Compound, Space group, Functional, Result
CsTlMo2O8, P-3m1, DFT (r2SCAN), effective mass of holes in the a–b plane 4.5 m0; hole effective mass along [001] 5.9 m0
Zr8Mn, I4/mmm, DFT (r2SCAN), 4d orbital population per Zr atom (occupied states) 3.1; centre of gravity of the occupied Zr 4d states with respect to the Fermi energy -1.37 eV; 3d orbital population per Mn atom (occupied states) 5.4; centre of gravity of the occupied Mn 3d states with respect to the Fermi energy -3.18 eV